PBEsol gives CdPdSi (space group Fmmm, #69) (at 3 gigapascals) an a of 5.427 Å, a unit-cell parameter b of 7.855 Å, a lattice constant c of 9.166 Å, a crystallographic density Dx of 8.394 g/cm^3, a mean distance to the closest neighbouring atom of 2.620 Å and a shortest Pd–neighbor distance in the first coordination shell of 2.578 Å.